First-principles data

SnPtS4 [#10], -1% biaxial strain in the (100) plane
functional: r2SCAN+rVV10
remark: doubtful: it includes the strain energy of another functional's geometry
strain energy per atom: 0.241 meV atom⁻¹

ordered Mg0.5Hg0.5S [#160], -1.5% biaxial strain in the (0001) plane
functional: vdW-DF-cx
strain energy per atom: 3.035 meV atom⁻¹
mean in-plane stress (negative in compression): -1.308 GPa